Q: What does HSE06 ΔSCF on r2SCAN geometries give for an O atom (neighbours Ga at 1.90 Å (which has 4 O), Ga at 2.06 Å (5 O), In at 2.17 Å (5 O), In at 2.27 Å (5 O); 3.26 Å from the defect) at an O vacancy (charge +2; the missing O was bonded to 1 In, 1 Ga and 2 Zn; nearest metals Zn at 2.1 Å, Zn at 2.2 Å, Ga at 2.2 Å, In at 2.3 Å and Ga at 2.9 Å) in InGaZnO4 (amorphous, quench rate = 3 K/ps) (remark: not checked against measurements; a learned potential made the glass; without the cell's charged background, about 0.2 eV higher per unit of positive charge)?
A: The oxygen 1s core-level binding energy minus its mean value in the film without defects is 0.54 eV.